Simulation summary

SnIn2ZnO6 (R3, rhombohedral) / r2SCAN+rVV10 / highest AO figure of merit for longitudinal acoustic waves: 2.75 10⁻¹⁵ s³/kg / largest Brillouin scattering figure of merit n⁷p²/ρv: 84.5 10⁻⁹ m² s/kg / dn_avg/dP: -3.31 10⁻³ per GPa / maximum stress-optic constant C: 4.30 per TPa
CaGeO3 perovskite (Pnma) / r2SCAN+rVV10 / highest AO figure of merit for longitudinal acoustic waves: 1.87 10⁻¹⁵ s³/kg / largest Brillouin scattering figure of merit n⁷p²/ρv: 75.0 10⁻⁹ m² s/kg / dn_avg/dP: -3.77 10⁻³ per GPa / maximum stress-optic constant C: 2.86 per TPa
calcium ferrite-type Al2CaO4 / DFT-r2SCAN / highest AO figure of merit for longitudinal acoustic waves: 0.24 10⁻¹⁵ s³/kg / largest Brillouin scattering figure of merit n⁷p²/ρv: 2.5 10⁻⁹ m² s/kg / dn_avg/dP: -0.51 10⁻³ per GPa / maximum stress-optic constant C: 1.90 per TPa
Cu2SiSe3 (Cc, monoclinic) / r2SCAN+rVV10 / highest AO figure of merit for longitudinal acoustic waves: 295.92 10⁻¹⁵ s³/kg / largest Brillouin scattering figure of merit n⁷p²/ρv: 1488 10⁻⁹ m² s/kg / dn_avg/dP: -16.31 10⁻³ per GPa / maximum stress-optic constant C: 68.8 per TPa
Cd2SeS (P3m1, trigonal) / r2SCAN+rVV10 / highest AO figure of merit for longitudinal acoustic waves: 7.74 10⁻¹⁵ s³/kg / largest Brillouin scattering figure of merit n⁷p²/ρv: 9.0 10⁻⁹ m² s/kg / dn_avg/dP: -3.62 10⁻³ per GPa / maximum stress-optic constant C: 34.2 per TPa
CdBaAsH (P4/nmm, tetragonal) / r2SCAN+rVV10 / highest AO figure of merit for longitudinal acoustic waves: 120.99 10⁻¹⁵ s³/kg / largest Brillouin scattering figure of merit n⁷p²/ρv: 759 10⁻⁹ m² s/kg / dn_avg/dP: 22.05 10⁻³ per GPa / maximum stress-optic constant C: 23.64 per TPa
VCu2KSe4 (Ama2, orthorhombic) / r2SCAN+rVV10 / highest AO figure of merit for longitudinal acoustic waves: 428.66 10⁻¹⁵ s³/kg / largest Brillouin scattering figure of merit n⁷p²/ρv: 3921.5 10⁻⁹ m² s/kg / dn_avg/dP: 74.35 10⁻³ per GPa / maximum stress-optic constant C: 78.5 per TPa
ZrMg4N4 (P-1, triclinic) / r2SCAN+rVV10 / highest AO figure of merit for longitudinal acoustic waves: 1.39 10⁻¹⁵ s³/kg / largest Brillouin scattering figure of merit n⁷p²/ρv: 146 10⁻⁹ m² s/kg / dn_avg/dP: 0.51 10⁻³ per GPa / maximum stress-optic constant C: 8.73 per TPa
YScB2O6 (R-3, rhombohedral) / r2SCAN+rVV10 / highest AO figure of merit for longitudinal acoustic waves: 0.47 10⁻¹⁵ s³/kg / largest Brillouin scattering figure of merit n⁷p²/ρv: 43.8 10⁻⁹ m² s/kg / dn_avg/dP: 0.90 10⁻³ per GPa / maximum stress-optic constant C: 5.98 per TPa
Cd7MgSe8 (F-43m, cubic) / r2SCAN+rVV10 / highest AO figure of merit for longitudinal acoustic waves: 10.04 10⁻¹⁵ s³/kg / largest Brillouin scattering figure of merit n⁷p²/ρv: 5.5 10⁻⁹ m² s/kg / dn_avg/dP: -5.15 10⁻³ per GPa / maximum stress-optic constant C: 33.31 per TPa
Cu3SbS3 (P212121) / r2SCAN+rVV10 / highest AO figure of merit for longitudinal acoustic waves: 241.96 10⁻¹⁵ s³/kg / largest Brillouin scattering figure of merit n⁷p²/ρv: 8059.3 10⁻⁹ m² s/kg / dn_avg/dP: 49.55 10⁻³ per GPa / maximum stress-optic constant C: 54 per TPa
Cs2NaInF6 (Fm-3m) / DFT-r2SCAN / highest AO figure of merit for longitudinal acoustic waves: 2.14 10⁻¹⁵ s³/kg / largest Brillouin scattering figure of merit n⁷p²/ρv: 43.5 10⁻⁹ m² s/kg / dn_avg/dP: 8.61 10⁻³ per GPa / maximum stress-optic constant C: 0.86 per TPa
Li2SnSe3 (Cc) / r2SCAN+rVV10 / highest AO figure of merit for longitudinal acoustic waves: 39.80 10⁻¹⁵ s³/kg / largest Brillouin scattering figure of merit n⁷p²/ρv: 474 10⁻⁹ m² s/kg / dn_avg/dP: 22.93 10⁻³ per GPa / maximum stress-optic constant C: 23.6 per TPa
MoSc6O12 (R-3, rhombohedral) / r2SCAN+rVV10 / highest AO figure of merit for longitudinal acoustic waves: 0.52 10⁻¹⁵ s³/kg / largest Brillouin scattering figure of merit n⁷p²/ρv: 75.0 10⁻⁹ m² s/kg / dn_avg/dP: 0.83 10⁻³ per GPa / maximum stress-optic constant C: 5.64 per TPa
perovskite BiSrO3 / r2SCAN+rVV10 / highest AO figure of merit for longitudinal acoustic waves: 13.41 10⁻¹⁵ s³/kg / largest Brillouin scattering figure of merit n⁷p²/ρv: 258.5 10⁻⁹ m² s/kg / dn_avg/dP: -3.54 10⁻³ per GPa / maximum stress-optic constant C: 30.1 per TPa
rutile GeO2 (P42/mnm, tetragonal) / DFT-r2SCAN / highest AO figure of merit for longitudinal acoustic waves: 2.22 10⁻¹⁵ s³/kg / largest Brillouin scattering figure of merit n⁷p²/ρv: 194.4 10⁻⁹ m² s/kg / dn_avg/dP: -3.47 10⁻³ per GPa / maximum stress-optic constant C: 3.74 per TPa
BaO3 (Aea2, orthorhombic) / r2SCAN+rVV10 / highest AO figure of merit for longitudinal acoustic waves: 5.94 10⁻¹⁵ s³/kg / largest Brillouin scattering figure of merit n⁷p²/ρv: 172.9 10⁻⁹ m² s/kg / dn_avg/dP: 8.67 10⁻³ per GPa / maximum stress-optic constant C: 8.16 per TPa
Ba2HfO4 (I4/mmm) / r2SCAN+rVV10 / highest AO figure of merit for longitudinal acoustic waves: 1.99 10⁻¹⁵ s³/kg / largest Brillouin scattering figure of merit n⁷p²/ρv: 43.1 10⁻⁹ m² s/kg / dn_avg/dP: 2.14 10⁻³ per GPa / maximum stress-optic constant C: 4.30 per TPa
Zn3MgO4 (Cm, monoclinic) / r2SCAN+rVV10 / highest AO figure of merit for longitudinal acoustic waves: 0.89 10⁻¹⁵ s³/kg / largest Brillouin scattering figure of merit n⁷p²/ρv: 18.5 10⁻⁹ m² s/kg / dn_avg/dP: -2.15 10⁻³ per GPa / maximum stress-optic constant C: 4.80 per TPa
BeZn3Se4 (P-43m, cubic) / r2SCAN+rVV10 / highest AO figure of merit for longitudinal acoustic waves: 3.51 10⁻¹⁵ s³/kg / largest Brillouin scattering figure of merit n⁷p²/ρv: 60.6 10⁻⁹ m² s/kg / dn_avg/dP: -0.39 10⁻³ per GPa / maximum stress-optic constant C: 18.2 per TPa
ZnCd2MgSe4 (I-4, tetragonal) / r2SCAN+rVV10 / highest AO figure of merit for longitudinal acoustic waves: 4.99 10⁻¹⁵ s³/kg / largest Brillouin scattering figure of merit n⁷p²/ρv: 16.5 10⁻⁹ m² s/kg / dn_avg/dP: -2.72 10⁻³ per GPa / maximum stress-optic constant C: 28.96 per TPa
DySCl (P21/c, monoclinic) / r2SCAN+rVV10 / highest AO figure of merit for longitudinal acoustic waves: 27.09 10⁻¹⁵ s³/kg / largest Brillouin scattering figure of merit n⁷p²/ρv: 692.4 10⁻⁹ m² s/kg / dn_avg/dP: 13.40 10⁻³ per GPa / maximum stress-optic constant C: 31.7 per TPa
Cu3Ta7O19 (P63/m) / r2SCAN+rVV10 / highest AO figure of merit for longitudinal acoustic waves: 4.48 10⁻¹⁵ s³/kg / largest Brillouin scattering figure of merit n⁷p²/ρv: 350 10⁻⁹ m² s/kg / dn_avg/dP: -1.24 10⁻³ per GPa / maximum stress-optic constant C: 73.27 per TPa
cubic spinel Zn2GeO4 (Fd-3m, cubic) / DFT-r2SCAN / highest AO figure of merit for longitudinal acoustic waves: 1.75 10⁻¹⁵ s³/kg / largest Brillouin scattering figure of merit n⁷p²/ρv: 36.9 10⁻⁹ m² s/kg / dn_avg/dP: -2.58 10⁻³ per GPa / maximum stress-optic constant C: 4.13 per TPa